Crystal & Symmetry & Case & Functional & Remark & Substitution energy E_sub [eV] \\
\hline
InGa₄AlSb₆ & P2, monoclinic & Te atom occupying a Sb lattice site (next to 1 Al, 2 Ga and 1 In), 1 of 24 replaced & MS-PBEl & doubtful: it includes the strain energy of another functional's geometry & -0.06 \\